Simulation summary

DFT (r2SCAN) gives Ga5Ti3 (space group Cmcm, no. 63) a mean interband ε2 from 800 to 2500 nm of 36.

DFT (r2SCAN) predicts that PuK2CsF6 (space group R3, no. 146) has a sizes of spin moments (with spin-orbit coupling, Pu) of 4.22 μB and a net spin moment (with spin-orbit coupling) of 4.86 μB per formula unit.